Calculated properties

[HSE06 on r²SCAN+rVV10 geometries] P21/c Hf0.5Zr0.5O2 with 3.12% of the cations replaced by Ce, stress-free, Zr16Hf15CeO64 SQS supercell, one configuration (remark: not checked against measurements): calculated electronic band gap (counting any defect levels) = 4.11 eV
[DD-PBE0 on r²SCAN+rVV10 geometries] rutile TiO2/HfO2 (100) superlattice, 2 cation layers alternating with 2, unstressed Pc phase (remark: not checked against measurements): calculated electronic band gap = 3.95 eV
[HSE06 on r²SCAN+rVV10 geometries] α-PbO2-type TiO2 with 2 Al for Ti and 1 O vacancy in 8 formula units, lowest arrangement found, stress-free, space group P1 (remark: not checked against measurements; a lower form of the α-PbO2-type cell exists; the α-PbO2-type cell's phonons weren't tested): calculated electronic band gap = 4.22 eV
[HSE06 on r²SCAN+rVV10 geometries] rs-GaN with 33.3 cation% Mg and 16.7 cation% Ta, stress-free, Ga24Mg16Ta8N48 SQS supercell, one configuration (remark: this method missed its lab check): calculated electronic band gap (counting any defect levels) = 2.56 eV